Calculations on polar o-HfO₂ (110) (bulk Pmn2_1, free-standing slab, 3 cation layers) (bare slab, Miller indices for a 3.4 × 5.1 × 3.8 Å cell) with r2SCAN+rVV10 (remark: this method missed its lab check) yield a change from the bulk in the spacing between cation layers 1 and 2 (counted from the surface, mean of both faces) of -1.1 %.
With r2SCAN, we obtain for F substituting for As in cubic AlAs (neutral charge state, relaxed off-site F, interstitial-vacancy-like configuration) a distance from F to Al (the 2 nearest Al among the neighbors of F and of its starting site) of 1.87 Å, a stretching force constant between F and Al (the 2 nearest Al among the neighbors of F and of its starting site) of 4.0 eV/Å², a distance from F to Al (the 3rd to 4th nearest Al among the neighbors of F and of its starting site) of 3.20 Å and a stretching force constant between F and Al (the 3rd to 4th nearest Al among the neighbors of F and of its starting site) of 0.2 eV/Å².
With PBEsol + Boltzmann transport with a constant mean free path, we obtain for Ba₂BiSb₂ [Immm, No. 71] (relaxed using the r2SCAN functional, a the shortest axis and c the longest) (remark: the same calculation in r2SCAN missed its lab check; without dispersion, so weakly bound layers or chains may lie too far apart; so anisotropic that a polycrystal's value can lie far from the mean) an apparent carrier density from the size of the mean Hall coefficient at 295 K of 0.570 ×10²² cm⁻³ and a Hall mobility at 295 K per nm of mean free path of 4.02 cm²/(V s).
With CCSD(T)//ωB97X-D3(BJ), we obtain for gaseous S2 (name: disulfur) an adiabatic ionization energy of 9.32 eV and an adiabatic electron affinity of 1.65 eV.
Calculations on a normal Si-O bond near the amorphous SiO₂/amorphous InGaZnO₄ interface (model 2) (0.8 Å into the amorphous SiO2 from interface 2, total charge 0, reaction: Si-O + H2 → Si-H + H-O) with r2SCAN (remark: one path at one site in one model; not checked against measurements) yield an energy of the initial state relative to the neutral site alone and H2 in the gas of 0.19 eV and an energy of the final state relative to the neutral site alone and H2 in the gas of 1.64 eV.
With scalar-relativistic r2SCAN, we obtain for the Ba–Pt pair (neutral atoms, isolated) (lowest-energy state found, μ > 0 for Pt(δ+) polarity) a dipole moment (0.9 Å apart) of 1.57 D, a dipole moment (1 Å apart) of -2.04 D, a dipole moment (1.1 Å apart) of -4.15 D, a dipole moment (1.2 Å apart) of -5.26 D, a dipole moment (1.3 Å apart) of -5.86 D and a dipole moment (1.4 Å apart) of -6.16 D.
With HSE06, we obtain for w-Al₀.₈₃Sc₀.₁₇N:La with La at 8.33% of cation sites (relaxed lattice parameters and positions (zero stress), one Al₃₆Sc₈La₄N₄₈ SQS, no configurational averaging) (remark: not checked against measurements) a lattice constant a of 3.259 Å and a lattice constant c of 5.085 Å.
Calculations on a vacancy of O next to interstitial H in wurtzite ZnO [P63mc] (net spin 1 μB at charge +2 and 0 μB at charge +1, in a metastable form at charge +1) with r2SCAN + one-dimensional multiphonon theory with HSE06 coupling (remark: one charge is never the lowest (negative U); the pair isn't bound at some charges; one charge would lose its carrier to a band; near or past the s-wave limit, so it only shows fast capture; such values missed their lab check badly, and real capture can be far faster) yield a direct multiphonon capture cross-section at 300 K (electron capture at charge +2) of 2.5e-12 cm².